DFT results

DFT (PBEsol) gives TaCaGe in No. 129 a resistivity times mean free path, ρλ (along c) of 79.81 10⁻¹⁶ Ω m². DFT (PBEsol) gives AlGaNAs in No. 115 a volume of 16 Å³/atom.